Computed values

| Crystal | Space group | Functional | Result |
|---|---|---|---|
| NbIn | P4/nmm | r2SCAN+rVV10 | formation energy 0.0 eV per atom |
| MgCd3Sb8Si2Br16 | P3m1 | DFT-HSE06 | calculated band gap 1.4 eV |